First-principles data

Task: estimate the LAK on r2SCAN geometries result for an O atom (bonded to 3 Ga; 3.50 Å from the defect) at an O vacancy (charge +2; the missing O was bonded to 2 Ga and 1 Zn; nearest metals Zn at 2.2 Å, Ga at 2.3 Å, Ga at 2.6 Å, Zn at 3.3 Å and Zn at 3.5 Å) in amorphous indium gallium zinc oxide with an atomic ratio of In:Ga:Zn = 1:2:1 (remark: such values missed their lab check; a learned potential made the glass).
Answer: C_Q(¹⁷O) 5.72 MHz

Q: What does DFT (r2SCAN) give for an O atom (bonded to 1 In, 1 Ga and 1 Zn; 2.37 Å from the defect) at interstitial H (charge +1; as a hydroxyl; nearest metals Zn at 2.5 Å, Zn at 2.6 Å, In at 2.7 Å, Zn at 2.9 Å and Zn at 3.0 Å) in melt-quenched amorphous InGaZnO4 (quench rate 3 K/ps) (remark: such values missed their lab check; a learned potential made the glass)?
A: The C_Q(¹⁷O) is 3.92 MHz and the EFG asymmetry parameter η is 0.41.

Task: estimate the HSE06 on r2SCAN geometries result for an O atom (bonded to 3 In and 1 Ga; 2.57 Å from the defect) at an O vacancy holding two H (charge +2; as one H on metal and a hydroxyl; the missing O was bonded to 4 In; nearest metals In at 2.0 Å, In at 2.3 Å, In at 2.4 Å, In at 2.7 Å and In at 3.6 Å) in amorphous In-Ga-Zn oxide (In:Ga:Zn = 2:1:1) (remark: such values missed their lab check; a learned potential made the glass).
Answer: C_Q(¹⁷O) -2.46 MHz

Task: estimate the DFT (r2SCAN) result for an O atom (bonded to 3 Ga; 2.31 Å from the defect) at interstitial H (charge +1; as a hydroxyl; nearest metals Ga at 2.3 Å, Ga at 2.4 Å, Ga at 2.5 Å, Ga at 2.5 Å and Ga at 3.1 Å) in amorphous Ga-Zn-O with Ga:Zn = 5:1 (remark: such values missed their lab check; a learned potential made the glass).
Answer: C_Q(¹⁷O) 4.61 MHz and EFG asymmetry parameter η 0.45